Calculations on NbBa2TlO6 (No. 148) with HSE06 yield a net magnetic moment μ of 0.00 μB per atom.
With r²SCAN, we obtain for YSi (Pnma) a net magnetic moment μ of 0.00 μB per atom.
With LDA, we obtain for Ta2Si2CN4 (No. 164) a net magnetic moment μ of 0.00 μB per atom.
Calculations on LuRa2SbO6 (No. 225) with r²SCAN yield a net magnetic moment μ of 0.00 μB per atom.
With HSE06, we obtain for Sn2Rb2O3 (No. 166) a net magnetic moment μ of 0.00 μB per atom.
Calculations on thallium tetrachloroaurate (No. 15) with r2SCAN+rVV10 yield a net magnetic moment μ of 0.00 μB per atom.
With r2SCAN+rVV10, we obtain for Ba2KSbS4 (No. 8) a net magnetic moment μ of 0.00 μB per atom.
Calculations on SrCsAsS4 (No. 62) with r2SCAN+rVV10 yield a net magnetic moment μ of 0.00 μB per atom.
Calculations on NaC8 (No. 160) with r2SCAN+rVV10 yield a net magnetic moment μ of 0.00 μB per atom.
With PBE, we obtain for Mo4Rh3B4 (Fmmm) a net magnetic moment μ of 0.00 μB per atom.
With PBE, we obtain for PdCaSb (No. 62) a net magnetic moment μ of 0.00 μB per atom.
With r²SCAN, we obtain for FeCaN (No. 131) a net magnetic moment μ of 0.00 μB per atom.